Computed values

HSE run on HoP5 in P21/m (remark: 4f levels left out) finished: calculated Eg (direct) = 1.35 eV
r²SCAN run on Zr8C3ON3 in R-3m finished: interband part of Im ε(ω) at a photon energy of 3 eV = 7.1, interband part of Im ε(ω) at a photon energy of 5 eV = 7.2